Task: estimate the PBEsol+DMFT result for the Rh-Ni compound Rh4Ni5 [I4/mmm].
Answer: largest lasting magnetic moment of any d shell in the paramagnetic regime 0.277 μB, largest unscreened (instantaneous) d-shell local moment 1.281 μB and mass enhancement factor 1.716

Q: What does optB88-vdW give for a Bi-for-Si substitution in Ta4SiSe8 [F-43m] (1 in 4) (remark: doubtful: it includes the strain energy of another functional's geometry)?
A: The substitution energy is -0.06 eV.

Task: estimate the MS-B86bl result for a neutral Hf vacancy (next to 6 S) in a sheet of Hf2SnS5Se (27-atom cell) (remark: doubtful).
Answer: electron affinity 4.92 eV

Q: What does r2SCAN meta-GGA give for the (101) surface of ordered PbS0.5Se0.5 [I41/amd] (10.7 Å film)?
A: The electron affinity is 3.28 eV.

Task: estimate the r²SCAN+D3(BJ) result for the (010) surface of bismuth indium oxide BiInO3 [Pna21] (5.6 Å film).
Answer: ionization potential (IP) 5.37 eV

Q: What does HSE06 hybrid DFT give for a neutral Sb interstitial in In5GaAs2Sb4 [Pm] (24-atom cell)?
A: The average DOS within approximately ±0.4 eV of the Fermi level is 0.369 states/eV per atom.

Q: What does HSE03 give for HoOF [R-3m]?
A: The net magnetic moment μ is 1.33 μ_B/atom.

Task: estimate the r2SCAN meta-GGA result for the (11-20) surface of rubidium tin indium chloride RbSnInCl6 [P312] (3.5 Å film).
Answer: computed band gap E_g 3.31 eV

Task: estimate the HSE06 hybrid DFT result for alpha-NbPt3.
Answer: average DOS within approximately ±0.4 eV of the Fermi level 0.417 states/eV per atom

Q: What does r2SCAN meta-GGA give for the (100) surface of strontium palladium arsenide Sr2Pd4As3 [I-4m2] (8.5 Å film)?
A: The mean nearest-neighbour distance is 2.620 Å, the extent of the slab's atomic coordinates along the surface normal is 6.713 Å and the min. internuclear distance is 2.389 Å.

Task: estimate the PBEsol+DMFT result for B2 RhIn.
Answer: largest lasting magnetic moment of any d shell in the paramagnetic regime 0.084 μB and largest unscreened (instantaneous) d-shell local moment 1.143 μB

Q: What does r2SCAN meta-GGA give for the (110) surface of V2Mo13 [P-1] (8.3 Å film)?
A: The average DOS within approximately ±0.2 eV of the Fermi level is 0.819 states/eV per atom.